Computed values

* ordered ZnS0.5Se0.5 (P3m1, trigonal): GGA-PBEsol calculated smallest direct gap 1.469 eV
* Ti4InP3 (P63/mmc, hexagonal): r²SCAN elastic modulus C33 188.0 GPa, elastic modulus C44 96.08 GPa, isotropic Poisson ratio (VRH) 0.247, aggregate compressional wave velocity VP 6.610 km/s, transverse sound velocity vt of the polycrystalline aggregate 3.832 km/s, Debye temperature (elastic) 493.8 K
* HfTa6P4 (P-6m2, hexagonal): HSE06 (remark: doubtful: the cell is unstable against strain in DFT) elastic modulus C11 -545.5 GPa, elastic modulus C12 1104 GPa, elastic modulus C13 145.0 GPa, elastic modulus C33 332.9 GPa, elastic modulus C44 104.5 GPa
* MnPdSeS3 (Cm), +0.8% uniaxial strain along [010]: SCAN+rVV10 mean atomic volume 19.2 A^3/atom
* SrAsP2 (P-1, triclinic), lattice fixed to that of BaAsP2: evGW0@PBEsol calculated smallest direct gap 1.656 eV
* ZnAl4As4S (R3m, rhombohedral), -1.2% (0001) biaxial strain: LDA reciprocal of the direction-averaged inverse hole effective mass 0.287 m_e
* BaMnOsO6 (P-31m): GGA-PBEsol mean atomic volume 14.1 A^3/atom
* Mn2Cu9Sb (P4/mmm, tetragonal): N12 magnetic moment per atom 0.64 Bohr magnetons per atom